r²SCAN on r²SCAN+rVV10 geometries run on freestanding (100)-oriented antipolar Pbca ZrO₂ thin film with a thickness of 6 cation layers, reference cell for hkl: 10.1 × 5.3 × 5.1 Å, adsorbate loading per face: 2 H₂O per 27 Å² (remark: not checked against measurements) finished: formation energy relative to monoclinic P21/c bulk and gas-phase H₂O at 0 K = 2.0 meV per cation, total energy of the corresponding bulk phase relative to the bulk m-phase (P21/c) = 39.8 meV per cation
HSE06 on r²SCAN+rVV10 geometries run on vacuum-separated HfO₂ (001) slab containing 6 cation planes and constructed from the nonpolar orthorhombic structure (space group Pbcn), reference cell for hkl: 4.9 × 5.7 × 5.2 Å, adsorbate loading per face: 1 H₂O per 28 Å² (remark: not checked against measurements) finished: formation energy relative to monoclinic P21/c bulk and gas-phase H₂O at 0 K = 270.0 meV per cation, total energy of the corresponding bulk phase relative to the bulk m-phase (P21/c) = 65.5 meV per cation
r²SCAN on r²SCAN+rVV10 geometries run on a free-standing (001) film of 6 cation layers cut from antipolar orthorhombic (Pbca) Hf0.5Zr0.5O2, indexed on a 10.0 × 5.2 × 5.1 Å cell, Hf and Zr in alternate planes, with 2 H2O taken up on each face per 53 Å² cell (remark: not checked against measurements) finished: formation energy relative to monoclinic P21/c bulk and gas-phase H₂O at 0 K = 170.4 meV per cation, total energy of the corresponding bulk phase relative to the bulk m-phase (P21/c) = 41.3 meV per cation